Computed values

Heusler TiFe2Sn (space group Fm-3m, #225) (under +3.6% shear between [001] and [110]) was studied in PBEsol+SOC, where its electronic DOS in a window of about ±0.2 eV centered on the Fermi energy equals 0.268 states/eV per atom and its average Fermi velocity equals 1.529 10⁵ m/s.

Within HLE16, LiScSTe (space group P3m1) is found to have an average ε∞ of 6.982 and a zero-frequency electronic refractive index (directional average) of 2.642.

Within r²SCAN+D3(BJ), PdNO2F6 (space group Cmmm) (at 1.5 GPa) is found to have an a-axis length of 6.367 Å, a unit-cell edge length b of 6.799 Å, a c of 5.439 Å, a calculated density of 3.758 g/cc, an average nearest-neighbor distance of 1.645 Å and a Pd-site bond length averaged over the 6 nearest neighbours of 1.874 Å.

Ta2VSi2 (space group P4/mbm) was studied in LDA, where its calculated Eg equals 0.00 eV.

Within LDA, potassium cyanide (space group Cc, #9) is found to have a V/N of 20.6 A^3/atom.

Within PET-MAD-S 1.6 (machine-learned potential), the Sr-Zn-Al compound Sr2Zn2Al (space group Immm, #71) is found to have a K0 of 37 GPa.

the V-Ni compound VNi3 (space group I4/mmm, #139) (lattice parameters set to TaNi3 values) was studied in LAK, where its calculated Eg equals 0.00 eV.

Within r²SCAN+D3(BJ)-ATM, Rb2Po (space group I4/mmm, #139) is found to have a max. Γ phonon freq. (computed cell) of 87.12 cm^-1.

LuTaP2 (space group P63/mmc) was studied in mBEEF, where its V/N equals 17.7 A^3/atom.

TiAuInGa (space group Pmmm) was studied in HSE06, where its calculated Eg equals 0.00 eV.

the Zr-Ru-Ni-Mg compound ZrRuNiMg (space group F-43m, #216) (lattice parameters set to ZrRuNiIn values) was studied in r2SCAN, where its average nearest-neighbor distance equals 2.763 Å and its Mg-site bond length averaged over the 8 nearest neighbours equals 2.763 Å.

Within HSE06, AlIn3Si2S2 (space group C2, #5) is found to have an a-axis length of 13.25 Å, a unit-cell edge length b of 5.922 Å, a c of 5.795 Å, a calculated density of 3.971 g/cc, an average nearest-neighbor distance of 2.453 Å and a ∠(a, c) of the conventional cell of 115.3 deg.

B2AsSb (space group P-4m2) (-0.75% uniaxial strain along [001]) was studied in r2SCAN, where its V/N equals 15.8 A^3/atom.

Within r2SCAN, the Pd-Zn-Ag compound Pd10ZnAg (space group C2/m, #12) is found to have an Ag-site bond length averaged over the 12 nearest neighbours of 2.795 Å.

Within PBEsol, BaSrTaNbO7 (space group P1, #1) (remark: doubtful: it relaxed to a cell whose proportions differ from the given one's by over 8%) is found to have a K0 of 79 GPa.

K2HfCl2I4 (space group C2/m, #12) (uniaxially strained by -2.4% along [001]) was studied in PBEsol, where its total energy per atom referenced to zero strain equals 1.472 meV/atom and its uniaxial stress σ (positive in tension) equals -0.567 GPa.

Within HSE12s, the sodium mercury fluoride Na3HgF6 (space group R3, #146) (at p = 16 GPa) (remark: doubtful: the average over energy may be far from the value at the Fermi level itself, and can even change the other way) is found to have an electronic DOS in a window of about ±0.2 eV centered on the Fermi energy of 0.856 states/eV per atom.

Within r²SCAN+SOC, Ca2AuCu (space group P4/mmm) is found to have a V/N of 22.6 A^3/atom.

Within r2SCAN, ordered Mg0.5Zn0.5O (space group Cmmm, #65) (-0.75% biaxial strain parallel to (001)) is found to have a directionally averaged lattice thermal conductivity κL at 300 K of 26.85 W m⁻¹ K⁻¹ and a Tr(κL)/3 at 300 K with zero isotopic mass variance of 28.50 W m⁻¹ K⁻¹.

Within GW (G₀W₀@PBE), MgZn7S7Se (space group P3m1, #156) is found to have a calculated Eg of 3.09 eV.

Within OFR2, the Hf-Pd-Au compound HfPd4Au (space group F-43m, #216) is found to have a ΔEf of -0.43 eV per atom.

Within PET-OMat-S+D3(BJ) (machine-learned potential), NaLiCdSnS3Se (space group P1) is found to have a ΔEf of -0.86 eV per atom.

Within Hartree-Fock, LuSb2O4Cl (space group P4/mmm) is found to have a calculated minimum direct band gap of 8.471 eV.

Within PBEsol, the actinium potassium selenide AcKSe2 (space group R-3m, #166) is found to have a static dielectric constant of 11.9.

Within SCAN+rVV10, Lu2Ge2O7 (space group C2/m) (on the lattice of Lu2Si2O7) is found to have a calculated Eg of 4.41 eV.

AgCu2PS4 (space group Pmn2_1, #31) (-1.6% biaxial strain parallel to (001)) was studied in PBEsol, where its V/N equals 17.6 A^3/atom.

3R-tungsten disulphide (space group R3m, #160) (under +1.2% shear between [11-20] and [1-100]) was studied in HSE06+D3, where its lowest zone-center optical phonon frequency (negative if imaginary) equals 308.7 cm^-1.

Within HSE06, Cu2Al2Te3S (space group C2) is found to have a conduction-band effective mass of 0.22 m_e.

Within PBEsol, the manganese arsenide MnAs4 (space group P-1, #2) is found to have a ΔEf of -0.12 eV per atom.

Within optB88-vdW, the titanium molybdenum nitride TiMoN2 (space group Pnnm, #58) is found to have an electronic DOS in a window of about ±0.2 eV centered on the Fermi energy of 0.396 states/eV per atom.

Within PBEsol, silver aluminium telluride (space group Pmn2_1, #31) (+0.8% biaxial strain parallel to (100)) is found to have a lowest zone-center optical phonon frequency (negative if imaginary) of 23.37 cm^-1.

Within r²SCAN+D3(BJ), Te2Se (space group P6_3mc, #186) (uniaxially strained by +2% along [1-100]) (remark: without LO-TO splitting) is found to have a top zone-centre optical mode of 200 cm^-1.